rev-vdW-DF2//r2SCAN+rVV10 predicts that the reaction O-H* + SiMe3(OMe) → O-SiMe2(OMe)* + CH4 (first ligand exchange) on amorphous SiO2 surface with an OH density of 4.1 nm⁻² (surface supercell of 1.45 nm²) (remark: not checked against measurements; one patch of a glass that a learned potential made; the reference surface relaxed to a lower form) has a pre-reaction adsorption energy, negative when bound of -0.96 eV, an E_rxn (separated products vs. separated reactants) of -1.55 eV, an overall reaction energy at the best site found, separated reactants to separated products of -2.01 eV, a reaction energy from separated reactants to adsorbed products, before desorption of -1.79 eV and an E_des of the gaseous product of 0.24 eV. r2SCAN+rVV10 predicts that the reaction SiH3(g) + H* → SiH4(g) (abstraction by a radical) at a surface Si atom on hydrogen-terminated Si(110) surface (surface supercell of 1.25 nm²) (remark: not checked against measurements; the surface has already gained unpaired spins) has a pre-reaction adsorption energy, negative when bound of -0.28 eV.